DFT results

Formula & Space group & System & Theory & Remark & Result & experimental value \\
\hline
Be3MgSeTe3 & R3m & - & r2SCAN+rVV10+SOC & - & calculated lowest direct bandgap 1.781 eV & - \\
PtRh & P-6m2 & - & optB88-vdW & - & V/N 15 Å³/atom & - \\
TaSnSe$_{4}$ & P2/m & - & rVV10 & - & electronic DOS in a window of about ±0.4 eV centered on the Fermi energy 0.397 states/eV per atom & - \\
YIn$_{4}$GaN$_{6}$ & C2/m & - & GGA-PBEsol & without LO-TO splitting & highest Γ-point phonon frequency 601 cm-1 & - \\
MnNi$_{5}$ & Cmmm & shear strain of +3.38% between the [100] and [010] directions & optB86b-vdW & - & magnetic moment per atom 1.0 μ_B/atom & - \\
K2RbLaI6 & R3 & - & SevenNet-l3i5 (machine-learned potential) & - & isotropic shear modulus μ (Hill approximation) 1.77 GPa; E$_{Hill}$ 4.90 GPa; elastic stiffness c11 9.85 GPa; elastic stiffness c12 6.64 GPa; elastic stiffness c13 6.00 GPa; elastic stiffness c33 7.25 GPa & - \\
Ti$_{4}$NbC$_{4}$ & I4/m & - & GGA-PBEsol & - & bulk elastic modulus 228 GPa & - \\
Ag$_{2}$AlF$_{5}$ & Immm & - & GGA-PBEsol & - & average electron effective mass 0.54 m0 & - \\
rutile tin dioxide & P4$_{2}$/mnm & shear strain of +3.6% between the [001] and [110] directions & r²SCAN & - & lowest optical-branch frequency at the BZ center (negative for an imaginary mode) 118.7 cm-1 & - \\
fluorite-type platinum dialuminide & - & uniaxial [111] strain of +2.4% & HSE & - & calculated band-gap energy 0.0 eV & unstrained PtAl2 (Fm-3m): band gap 0 eV (a metal, no gap) \\
ZrVCSi & P-3m1 & - & PET-OMAD-S (machine-learned potential) & without LO-TO splitting & highest Γ-point phonon frequency 660 cm-1 & - \\
CrAg$_{8}$ & I4/mmm & - & optB88-vdW & doubtful: it includes the strain energy of another functional's geometry & heat of formation 0.1 eV atom⁻¹ & - \\